* germanium monotelluride (GeTe) in Cmcm, orthorhombic: r²SCAN+rVV10 mean Bader charge (Ge) 0.41 e, mean Bader charge (Te) -0.41 e
* EuYAuTe3 in Cmcm: r²SCAN+rVV10 volume 29.4 Å³ per atom
* Ca-La-Ru compound Ca2La2Ru in P4/mmm, tetragonal: DFT (r2SCAN) volume 35.7 Å³ per atom
* Mg-Zr-Ag compound Mg5ZrAg4 in P4/mmm, tetragonal: DFT (r2SCAN) (remark: metallic, and in good metals electrons carry most of the heat) bulk over shear modulus 1.96, longitudinal sound speed 4.57 km/s, transverse sound speed 2.52 km/s, mean sound speed 2.81 km/s, Debye temperature 314 K, minimum lattice thermal conductivity 0.75 W/(m K)
* bismuth copper selenide BiCuSe3 in C2/m, monoclinic: r²SCAN+rVV10 states at the Fermi level per eV per atom of its element (Bi 6s) 0.014, states at the Fermi level per eV per atom of its element (Bi 6p) 0.14, states at the Fermi level per eV per atom of its element (Cu 3d) 0.33, states at the Fermi level per eV per atom of its element (Se 4p) 0.33
* MnFe2Pt5 in Cmmm: DFT (r2SCAN) nearest neighbours (Mn–Pt) 2.65 Å, nearest neighbours (Fe–Pt) 2.71 Å
* AlLa4SbN in Cmcm, orthorhombic, antimony-121 Mössbauer spectra: r²SCAN+rVV10 isomer shift against InSb (Sb) 1.42 mm/s, quadrupole coupling (Sb) 3.53 mm/s, field gradient Vzz (Sb) -8.04 ×10²¹ V/m², field gradient's asymmetry (Sb) 0.37
* WTe2 in Pmn21: r²SCAN+rVV10 states at the Fermi level per eV per atom of its element (W 5d) 0.16, states at the Fermi level per eV per atom of its element (Te 5s) 0.001, states at the Fermi level per eV per atom of its element (Te 5p) 0.11
* SrIrCu2 in R3m: DFT (r2SCAN) mean Bader charge (Sr) 1.39 e, mean Bader charge (Ir) -1.14 e, mean Bader charge (Cu) -0.12 e
* niobium sulfide Nb5S8 in C2/m, monoclinic: hybrid DFT (HSE06) calculated band gap 0.00 eV
* scandium niobate (ScNbO4) in I41/a, tetragonal: DFT (r2SCAN) volume 10.9 Å³ per atom
* tantalum niobium boride Ta4NbB6 in Cmmm, orthorhombic: DFT (r2SCAN) plasma frequency 5.10 eV, rms Fermi velocity 6.83 ×10⁵ m/s, resistivity times mean free path 13.4 ×10⁻¹⁶ Ω m², lowest plasma frequency 4.79 eV, highest plasma frequency 5.37 eV, resistivity times mean free path along best axis 12.0 ×10⁻¹⁶ Ω m²
* C7H7Cl5Ru in P-1, triclinic: hybrid DFT (HSE06) calculated band gap 3.57 eV
* Mg-Au-Al compound Mg2Au2Al3 in C2/m, monoclinic: DFT (r2SCAN) formation energy -0.40 eV per atom
* rubidium indium titanium chloride Rb2InTiCl6 in P21/c, monoclinic: r²SCAN+U+rVV10 mean Bader basin volume (Rb) 28.1 Å³, mean Bader basin volume (In) 28.5 Å³, mean Bader basin volume (Ti) 9.6 Å³, mean Bader basin volume (Cl) 33.1 Å³
* strontium chromium niobium oxide Sr4CrNb3O12 in Im-3m, cubic: r²SCAN+U colour CIELAB (L*) 35, colour CIELAB (a*) -3, colour CIELAB (b*) -16, colour CIELAB (C*) 16